monoclinic Ba₆P₂NSe (P2₁/c)
functional: r2SCAN+rVV10
average volume per atom: 34.1 Å³ per atom

Ir6ZnAl5 (Cmmm)
functional: r2SCAN meta-GGA
average volume per atom: 13.4 Å³ per atom

orthorhombic FrAg₂Br₃ (Cmcm)
functional: r2SCAN+rVV10
average volume per atom: 33.1 Å³ per atom

monoclinic KCaPS₄ (P2₁/m)
functional: r2SCAN+rVV10
average volume per atom: 24.3 Å³ per atom